Simulation summary

## PbGe$_2$Se$_3$ (#63)
HSE12s results
N(E) within ~0.4 eV of E$_F$: 0.061 states/eV per atom

## Zr6CO2 (P-31m), (10-10) surface, 9.7 Å film
HSE06 results
N(E) within ~0.2 eV of E$_F$: 0.565 states/eV per atom

## Ta2NbN3 (Amm2)
PBEsol results
N(E) within ~0.4 eV of E$_F$: 0.116 states/eV per atom

## Zr$_2$Fe$_3$Si(10$\bar{1}$0) surface (#194), thickness t = 12.8 Å
N12 results
work function Φ: 3.52 eV